Computed values

- molybdenum nickel phosphide (MoNiP) (Pnma): r2SCAN bulk modulus 252 GPa
- yttrium nickel germanide (YNiGe) (Pnma): r2SCAN bulk modulus 112 GPa
- lanthanum cobalt boride (LaCo3B2) (Cmcm): r2SCAN bulk modulus 134 GPa
- zirconium tantalum aluminum boride (ZrTaAlB6) (P-6m2): r2SCAN bulk modulus 253 GPa
- rhenium iron phosphide (ReFeP) (Pnma): r2SCAN bulk modulus 313 GPa
- strontium palladium silicide (SrPd2Si2) (I4/mmm): r2SCAN bulk modulus 100 GPa
- europium tantalum boride (EuTa2B6) (Immm): r2SCAN bulk modulus 213 GPa
- VReB2 (Amm2): r2SCAN bulk modulus 340 GPa